First-principles data

With harmonic transition-state theory on RPBE//rev-vdW-DF2, we obtain for the reaction Ru(CH2CHCHCH2)(PhEt)* → Ru(cyclo[C(CHCH3)CHCHCHCHCH])(CH2CHCHCH2)* + H* on Ru(0001) precovered with 1.3 PhEt per nm² (1.59 nm² cell, PhEt: ethylbenzene) (remark: may be too fast, as any rise to the separated fragments isn't counted) a log10 of the reaction probability per collision from the gas (300 °C, if the layer doesn't block it) of -16.9.
With harmonic transition-state theory on rev-vdW-DF2, we obtain for *MoOCl4 → *MoOCl3 + *Cl on C2H5*-precovered Mo(110), 3.6 C2H5* nm⁻² (in-plane cell area 1.12 nm²) (remark: this method missed its lab check on clean surfaces' barriers; the layer rearranges into a higher form than its reference, and a lower one may exist; may be too fast, as any rise to the separated fragments isn't counted) a log10 of the reaction probability per collision from the gas (300 °C, if the layer doesn't block it) of 0.0.
With harmonic transition-state theory on rev-vdW-DF2, we obtain for O2* dissociation to 2 O* on Cp/Rh(111) at 1.9 Cp/nm² (in-plane cell area 1.57 nm²) (remark: this method missed its lab check on clean surfaces' barriers; any barrier to entering the layer is left out) a log10 of the reaction probability per collision from the gas (300 °C, if the layer doesn't block it) of 0.0.
Calculations on the reaction Al(CH3)3* → Al(CH3)2* + CH3* on Al-terminated θ-CuAl2(001) precovered with 4.1 CH3 per nm² (1.46 nm² cell) with harmonic transition-state theory on RPBE//rev-vdW-DF2 (remark: the saddle has no imaginary mode on a rigid slab; the surface itself rearranges; may be too fast, as any rise to the separated fragments isn't counted) yield a log10 of the reaction probability per collision from the gas (300 °C, if the layer doesn't block it) of -12.0.
Calculations on the reaction Ir(EtCp)(cod)* → Ir(cod)* + (EtCp)* on Ir(111) precovered with 0.6 (EtCp) per nm² (1.61 nm² cell, cod: 1,5-cyclooctadiene) with harmonic transition-state theory on rev-vdW-DF2 (remark: this method missed its lab check on clean surfaces' barriers; a lower path, on which other bonds change too, may exist; any barrier to entering the layer is left out; the saddle is mainly another motion than the bond's breaking; may be too fast, as any rise to the separated fragments isn't counted) yield a log10 of the reaction probability per collision from the gas (300 °C, if the layer doesn't block it) of -4.0.
With harmonic transition-state theory on r²SCAN+rVV10//rev-vdW-DF2, we obtain for the reaction MoO2Cl2* → MoOCl2* + O* on Si-terminated tetragonal MoSi2(112) precovered with 16.9 Si per nm² (1.24 nm² cell) (remark: the same calculation in rev-vdW-DF2 missed its lab check on clean surfaces' barriers; the layer has a lower arrangement that the search missed; the saddle has no imaginary mode on a rigid slab; the surface itself rearranges; counts from the reactant's rearranged layer; the top may be too high, as its layer is in a higher form than the reactant's; the saddle is mainly another motion than the bond's breaking; may be too fast, as any rise to the separated fragments isn't counted; further bonds break past the saddle) a log10 of the reaction probability per collision from the gas (300 °C) of 0.0.